When an O atom (neighbours In at 2.16 Å (which has 5 O), In at 2.18 Å (5 O), Zn at 2.22 Å (5 O), In at 2.29 Å (6 O); 2.15 Å from the defect) at an O vacancy (charge +2; the missing O was bonded to 2 In and 1 Zn; nearest metals Zn at 1.7 Å, In at 2.5 Å, In at 2.6 Å, In at 3.4 Å and In at 3.5 Å) in amorphous In-Ga-Zn oxide (In:Ga:Zn = 10:1:1) is calculated with LAK on r2SCAN geometries (remark: such values missed their lab check; a learned potential made the glass), the C_Q(¹⁷O) is -2.80 MHz and the η (EFG) is 0.55. When Sc-doped Pbcn HfO₂ (6.25 cat.% Sc) with compensating O vacancies on 1.56% of O sites (film constrained in plane to the (001) net of the polar phase, biaxially strained by 0%, own lowest-energy orientation, alloy modeled by one Hf₃₀Sc₂O₆₃ SQS) is calculated with r2SCAN+rVV10, the unit-cell volume per cation site is 36.54 Å^3 and the half the trace of the in-plane stress tensor (tensile positive) is 4.1 GPa. We ran rev-vdW-DF2 on gaseous Gd(hmds)(C10H9)2 (C10H9 has SMILES Cc1cc2cccc[c-]2c1) (from the crystal with space group P21/c, 4 formula units per primitive cell) and found that its dipole moment is 1.22 D, its d_avg(Gd–N) is 2.248 Å and its d_avg(Gd–C) is 2.701 Å. When the reaction Ti-O + CH3OH → Ti-OCH3 + H-O of one molecule with one Ti-O bond in vitreous TiO₂ (for cleavage of one 2.08 Å bond selected for a low transition-state energy, where the attacked Ti has 5 O neighbors and the departing O has 2 Ti neighbors, with an Ti–O–Ti angle of 143°) is calculated with PBE0-D3(BJ) on r2SCAN+rVV10 geometries (remark: a learned potential made the glass), the calculated gamma-point energy gap of the simulation cell before exposure to the molecule is 4.97 eV and the calculated band gap Eg of the simulation cell (Γ point, pre-reactive complex) is 4.93 eV. We ran r2SCAN+rVV10 on a surface Cu atom (bonded to 9 Cu, and to N of the adsorbate; 0.2 Å above the adsorbate-free surface's top heavy atom; one of 2 alike) beside intact adsorbed Sb(NMe2)3 on adsorbate-free Cu(111) (θ = 1.14 nm⁻²) and found that its Cu-Cu bond length (min) is 2.49 Å, its maximum bond distance r_max(Cu–Cu) is 2.65 Å and its Cu–N bond length to the adsorbate is 2.02 Å. We ran r2SCAN+rVV10 on gadolinium- and silicon-doped Pca2_1 Hf₀.₅Zr₀.₅O₂ with the two dopants on 6.25% and 3.12% of the cation sites respectively and 1.56% of the O sites vacant for charge compensation (mechanically free, single Zr₁₅Hf₁₄Gd₂SiO₆₃ SQS, monodomain, long axis as 1, polarization as 3, sign of P taken from the fluorite reference) and found that its clamped-ion contribution to the piezoelectric constant e33 is 0.58 C/m², its internal-strain contribution to the piezoelectric constant e33 is -1.34 C/m² and its clamped-ion elastic constant C33 is 436 GPa. We ran r2SCAN+rVV10 on a free-standing (001) slab of polar orthorhombic (Pca21) Hf₀.₅Zr₀.₅O₂ with 8 cation layers (polarization along c, alternating Hf and Zr planes, 1 F⁻ adsorbed on the positive surface and as many O replaced by F on the negative surface per 26 Å² cell) (remark: not checked against measurements; rough, as the bare film leaves this phase) and found that its ΔE per added surface charge pair vs. the bare slab (HF consumed, H₂O released, ΔE < 0 is favorable) is -1.710 eV. We ran r2SCAN+rVV10 on a C atom (in C2H6N; bonded to 3 H and N; one of 2 alike) of the adsorbed product of the step Ta(NMe2)5 → Ta(NMe2)4* + NMe2* on adsorbate-free Ir(111) (θ = 0.98 nm⁻²) (remark: the product may have lower forms) and found that its d_min(C–H) is 1.09 Å, its distance from C to its farthest bonded H neighbor is 1.11 Å, its bond length d(C-N) is 1.44 Å and its vertical distance above the highest heavy atom of the adsorbate-free surface is 2.8 Å. When the Ta-C pair (Ta_Hf–C_O) in monoclinic hafnium oxide (No. 14) (q = -1, 4-fold coordinated O site, host O–Hf bond lengths 2.14–2.25 Å) is calculated with r2SCAN (remark: such values missed their lab check), the O 1s XPS binding energy shift from the pristine host (initial-state approximation, one atom 3.3 Å away from the defect center) is -0.27 eV, the initial-state O 1s core-level binding-energy shift relative to the perfect crystal (single atom 3.4 Å from the defect center, lower value of the 2 inequivalent sites at that distance) is -0.35 eV, the initial-state ΔEB(O 1s) w.r.t. perfect crystal (one atom at r = 3.4 Å from defect center, higher-valued of 2 site types at this r) is -0.24 eV, the O 1s XPS binding energy shift from the pristine host (initial-state approximation, one atom 3.5 Å away from the defect center) is -0.25 eV, the O 1s XPS binding energy shift from the pristine host (initial-state approximation, one atom 3.7 Å away from the defect center) is -0.27 eV and the O 1s XPS binding energy shift from the pristine host (initial-state approximation, one atom 4.3 Å away from the defect center) is -0.29 eV. We ran r2SCAN with semicore states on a Ga atom (bonded to 4 O at 1.85 to 1.89 Å) in amorphous Ga-Zn oxide (Ga:Zn = 1:1) (defect-free, quenched sample 8) (remark: such values missed their lab check; a learned potential made the glass) and found that its ⁷¹Ga quadrupole coupling constant (C_Q) is 9.1 MHz. We ran ωB97M-V/SMD//B3LYP-D4 on Si-Si back-bond oxidation of edge SiH(OH)-Si on an H-saturated Si10 cluster mimicking a (100) silicon face, by H₂O₂ and F⁻ in water (3 extra explicit H2O, preassociated etchant at 1 mol/L, multistep oxidation) (remark: this method missed its lab check) and found that its Eel(reactant complex) − Eel(separated reactants) is -50.8 kJ mol⁻¹, its relative electronic energy of TS1 (Si–O formation and 2 H transfers, separated reactants taken as zero) is 6.0 kJ mol⁻¹, its electronic energy of the adduct intermediate relative to the separated reactants is -11.5 kJ mol⁻¹, its electronic energy of the second transition state relative to the separated reactants (Si-O forms, Si-Si breaks, O-O breaks and 2 H transfers) is 14.7 kJ/mol and its electronic energy of the post-reaction complex with respect to the separated reactants is -548.3 kJ mol⁻¹. When the gas-phase protolysis RhF6 + H2O2 → Rh(OOH)F5 + HF is calculated with ωB97X-D3(BJ) (remark: spin-contaminated; a ground state's spin is unsure; a species has a lower, rearranged form), the interatomic distance R(Rh-O) of the newly created bond in the first product is 2.10 Å, the Mayer's bond order for the new rhodium-oxygen bond in the first-listed product is 0.42 and the Rh Hirshfeld charge (first product) is 0.87 e.